crystal; space group; functional; result
Pd12SnSb3; P4/mmm; DFT-r2SCAN; "electrons per atom (filled shells, Sb 5s) 1.6; band centre from the Fermi level (filled shells, Sb 5s) -10.14 eV; electrons per atom (filled shells, Sb 5p) 3.1; band centre from the Fermi level (filled shells, Sb 5p) -5.05 eV"
TaW5; C2/m; DFT-r2SCAN; "electrons per atom (filled shells, Ta 5d) 4.0; band centre from the Fermi level (filled shells, Ta 5d) -2.69 eV; electrons per atom (filled shells, W 5d) 4.9; band centre from the Fermi level (filled shells, W 5d) -2.90 eV"
DyNiGa2; Cmcm; DFT-r2SCAN; "electrons per atom (filled shells, Ga 4p) 2.3; band centre from the Fermi level (filled shells, Ga 4p) -2.94 eV"
PtGeSe; P21/c; DFT-r2SCAN; "electrons per atom (filled shells, Pt 5d) 8.8; band centre from the Fermi level (filled shells, Pt 5d) -4.17 eV; electrons per atom (filled shells, Ge 4s) 1.5; band centre from the Fermi level (filled shells, Ge 4s) -9.01 eV; electrons per atom (filled shells, Ge 4p) 2.5; band centre from the Fermi level (filled shells, Ge 4p) -4.07 eV"
Sc3CuAl3; Imm2; DFT-r2SCAN; "electrons per atom (filled shells, Sc 3d) 1.9; band centre from the Fermi level (filled shells, Sc 3d) -1.48 eV; electrons per atom (filled shells, Cu 3d) 9.7; band centre from the Fermi level (filled shells, Cu 3d) -3.35 eV; electrons per atom (filled shells, Al 3p) 2.6; band centre from the Fermi level (filled shells, Al 3p) -2.49 eV"
LiLuCuAl; F-43m; DFT-r2SCAN; "electrons per atom (filled shells, Al 3p) 2.8; band centre from the Fermi level (filled shells, Al 3p) -2.14 eV"
Ti4RhIn3; P4/mmm; DFT-r2SCAN; "electrons per atom (filled shells, Ti 3d) 2.9; band centre from the Fermi level (filled shells, Ti 3d) -1.53 eV; electrons per atom (filled shells, Rh 4d) 8.3; band centre from the Fermi level (filled shells, Rh 4d) -3.33 eV; electrons per atom (filled shells, In 5s) 1.1; band centre from the Fermi level (filled shells, In 5s) -6.31 eV"
La3Y4Ag; P4/mmm; DFT-r2SCAN; "electrons per atom (filled shells, La 5d) 2.5; band centre from the Fermi level (filled shells, La 5d) -0.97 eV; electrons per atom (filled shells, La 4f) 0.1; band centre from the Fermi level (filled shells, La 4f) -0.59 eV; electrons per atom (filled shells, Y 4d) 1.9; band centre from the Fermi level (filled shells, Y 4d) -1.02 eV"
Ba2Ag3ZnGa4; P-4m2; DFT-r2SCAN; "electrons per atom (filled shells, Ba 5p) 6.0; band centre from the Fermi level (filled shells, Ba 5p) -13.51 eV; electrons per atom (filled shells, Ag 4d) 9.7; band centre from the Fermi level (filled shells, Ag 4d) -5.14 eV; electrons per atom (filled shells, Zn 3d) 10; band centre from the Fermi level (filled shells, Zn 3d) -7.30 eV"
Sc2Ti4Al3C3; C2/c; DFT-r2SCAN; "electrons per atom (filled shells, C 2p) 3.4; band centre from the Fermi level (filled shells, C 2p) -3.06 eV"
Ti4CuGa5; P4/m; DFT-r2SCAN; "electrons per atom (filled shells, Ga 4p) 2.4; band centre from the Fermi level (filled shells, Ga 4p) -3.35 eV"
Co6IrPt; P-6m2; DFT-r2SCAN; "electrons per atom (filled shells, Co 3d) 7.7; band centre from the Fermi level (filled shells, Co 3d) -2.70 eV; electrons per atom (filled shells, Ir 5d) 8.1; band centre from the Fermi level (filled shells, Ir 5d) -3.20 eV; electrons per atom (filled shells, Pt 5d) 9.0; band centre from the Fermi level (filled shells, Pt 5d) -4.10 eV"
CeNiZn2; Cmcm; DFT-r2SCAN; "electrons per atom (filled shells, Ce 5d) 3.1; band centre from the Fermi level (filled shells, Ce 5d) -2.60 eV; electrons per atom (filled shells, Ce 4f) 1.2; band centre from the Fermi level (filled shells, Ce 4f) -0.64 eV; electrons per atom (filled shells, Ni 3d) 8.9; band centre from the Fermi level (filled shells, Ni 3d) -2.21 eV"
SbNSe; P21/c; r²SCAN+rVV10; "electrons per atom (filled shells, Se 4p) 4.4; band centre from the valence band top (filled shells, Se 4p) -2.52 eV"
Cs2Se5; P212121; r²SCAN+rVV10; "electrons per atom (filled shells, Cs 5p) 6.0; band centre from the valence band top (filled shells, Cs 5p) -8.11 eV; electrons per atom (filled shells, Se 4p) 4.4; band centre from the valence band top (filled shells, Se 4p) -2.55 eV"
Ti5RhPd4; P4/mmm; DFT-r2SCAN; "electrons per atom (filled shells, Ti 3d) 2.8; band centre from the Fermi level (filled shells, Ti 3d) -1.91 eV; electrons per atom (filled shells, Rh 4d) 8.3; band centre from the Fermi level (filled shells, Rh 4d) -3.32 eV; electrons per atom (filled shells, Pd 4d) 9.2; band centre from the Fermi level (filled shells, Pd 4d) -3.85 eV"
Au3Al2; Pnma; DFT-r2SCAN; "electrons per atom (filled shells, Au 5d) 9.6; band centre from the Fermi level (filled shells, Au 5d) -5.42 eV; electrons per atom (filled shells, Al 3p) 2.3; band centre from the Fermi level (filled shells, Al 3p) -4.36 eV"
Ti7NiC5; Cmcm; DFT-r2SCAN; "electrons per atom (filled shells, Ti 3d) 2.8; band centre from the Fermi level (filled shells, Ti 3d) -2.59 eV; electrons per atom (filled shells, Ni 3d) 8.8; band centre from the Fermi level (filled shells, Ni 3d) -2.46 eV; electrons per atom (filled shells, C 2p) 3.4; band centre from the Fermi level (filled shells, C 2p) -3.14 eV"
KDP (KH2PO4); Cc; DFT-r2SCAN; "electrons per atom (filled shells, O 2p) 5.1; band centre from the valence band top (filled shells, O 2p) -2.58 eV"
Hf3ZrGe2; Fmm2; DFT-r2SCAN; "electrons per atom (filled shells, Ge 4p) 3.0; band centre from the Fermi level (filled shells, Ge 4p) -3.23 eV"
C16H18Cu3N2O18P4; P-1; r²SCAN+rVV10; "electrons per atom (filled shells, C 2p) 2.7; band centre from the valence band top (filled shells, C 2p) -5.38 eV; electrons per atom (filled shells, P 3p) 1.3; band centre from the valence band top (filled shells, P 3p) -5.91 eV; electrons per atom (filled shells, O 2p) 4.9; band centre from the valence band top (filled shells, O 2p) -3.71 eV"
K4MgU3O12; Im-3m; DFT-r2SCAN; "electrons per atom (filled shells, K 3p) 6.0; band centre from the valence band top (filled shells, K 3p) -11.55 eV; electrons per atom (filled shells, U 6d) 1.8; band centre from the valence band top (filled shells, U 6d) -2.93 eV; electrons per atom (filled shells, U 5f) 2.5; band centre from the valence band top (filled shells, U 5f) -1.65 eV"
LaRh3; P63/mmc; DFT-r2SCAN; "electrons per atom (filled shells, La 5d) 2.1; band centre from the Fermi level (filled shells, La 5d) -2.54 eV; electrons per atom (filled shells, La 4f) 0.2; band centre from the Fermi level (filled shells, La 4f) -1.73 eV; electrons per atom (filled shells, Rh 4d) 8.2; band centre from the Fermi level (filled shells, Rh 4d) -2.43 eV"
ordered Ti2Te2.5S0.5; C2/m; DFT-r2SCAN; "electrons per atom (filled shells, Ti 3d) 3.0; band centre from the Fermi level (filled shells, Ti 3d) -2.21 eV; electrons per atom (filled shells, Te 5s) 1.8; band centre from the Fermi level (filled shells, Te 5s) -11.32 eV; electrons per atom (filled shells, Te 5p) 4.4; band centre from the Fermi level (filled shells, Te 5p) -2.93 eV"
(NH4)2SrFe(CN)6; P21/c; r²SCAN+rVV10; "electrons per atom (filled shells, H 1s) 0.5; band centre from the valence band top (filled shells, H 1s) -8.47 eV"
La3IrPt2; C2/m; DFT-r2SCAN; "electrons per atom (filled shells, La 5d) 2.1; band centre from the Fermi level (filled shells, La 5d) -2.69 eV; electrons per atom (filled shells, La 4f) 0.2; band centre from the Fermi level (filled shells, La 4f) -2.53 eV; electrons per atom (filled shells, Ir 5d) 8.0; band centre from the Fermi level (filled shells, Ir 5d) -2.46 eV"
Ba3BiSn2O9; P-3m1; DFT-r2SCAN; "electrons per atom (filled shells, Sn 5s) 0.6; band centre from the Fermi level (filled shells, Sn 5s) -7.69 eV; electrons per atom (filled shells, Sn 5p) 0.9; band centre from the Fermi level (filled shells, Sn 5p) -5.18 eV; electrons per atom (filled shells, O 2p) 5.1; band centre from the Fermi level (filled shells, O 2p) -3.26 eV"
cesium diuranate (Cs2U2O7); C2/m; DFT-r2SCAN; "electrons per atom (filled shells, Cs 5p) 5.9; band centre from the valence band top (filled shells, Cs 5p) -7.01 eV; electrons per atom (filled shells, U 6d) 1.7; band centre from the valence band top (filled shells, U 6d) -3.37 eV; electrons per atom (filled shells, U 5f) 2.5; band centre from the valence band top (filled shells, U 5f) -2.05 eV"
CoCr2SeS3; Imm2; DFT-r2SCAN; "electrons per atom (filled shells, Co 3d) 7.4; band centre from the valence band top (filled shells, Co 3d) -2.74 eV; electrons per atom (filled shells, Cr 3d) 4.7; band centre from the valence band top (filled shells, Cr 3d) -2.40 eV; electrons per atom (filled shells, Se 4p) 4.7; band centre from the valence band top (filled shells, Se 4p) -3.11 eV"
La3Zn4Si2; C2/m; DFT-r2SCAN; "electrons per atom (filled shells, Si 3p) 3.5; band centre from the Fermi level (filled shells, Si 3p) -2.16 eV"
LaY2Ni6; P6/mmm; DFT-r2SCAN; "electrons per atom (filled shells, Ni 3d) 8.9; band centre from the Fermi level (filled shells, Ni 3d) -2.07 eV"
TlMnPaSe4; P21/m; r²SCAN+rVV10; "electrons per atom (filled shells, Tl 6s) 1.9; band centre from the valence band top (filled shells, Tl 6s) -4.93 eV; electrons per atom (filled shells, Tl 6p) 0.9; electrons per atom (filled shells, Mn 3d) 5.3; band centre from the valence band top (filled shells, Mn 3d) -3.14 eV; electrons per atom (filled shells, Pa 6d) 2.7"